First-principles data

crystal	case	theory	remark	result
indium zinc oxide (amorphous, 2 In per 1 Zn)	In atom (bonded to 6 O; 3.71 Å from the defect) at an O vacancy holding one H (charge +1; as H on metal; the missing O was bonded to 3 In; nearest metals In at 2.0 Å, In at 2.3 Å, In at 2.4 Å, In at 3.1 Å and In at 3.2 Å)	r2SCAN	such values missed their lab check, which had only other elements; a learned potential made the glass; the structure isn't a minimum in HSE06	indium-115 quadrupolar coupling C_Q 169 MHz; asymmetry parameter η of the electric field gradient tensor 0.20
amorphous InGaZnO4 of low density (5.24 g/cm³)	hydroxyl's O at interstitial H (charge +1)	r2SCAN ΔSCF	a learned potential made the glass; some sites aren't minima in HSE06; some sites include a lasting rearrangement of the glass	1σ spread of the O 1s core-level binding-energy shift over 36 sites 0.47 eV